Calculated properties

formula  space group  case  functional  remark  smallest-magnitude principal value of the HFC tensor A(¹³⁹La) [MHz]  intermediate-magnitude principal value of the HFC tensor A(¹³⁹La) [MHz]  ¹³⁹La A-tensor principal component (largest in magnitude) [MHz]
hexagonal lanthanum sesquioxide  P-3m1  Mn_La, charge +2, spin 1, about C3v symmetry, nucleus: La with 7 O at 2.32 to 2.85 Å, 3.43 Å from the atom with the most spin, mean of 3 alike  HSE06  hardly checked against measurements for such a metal; the isotropic part lacks core polarization  16.2  17.0  23.9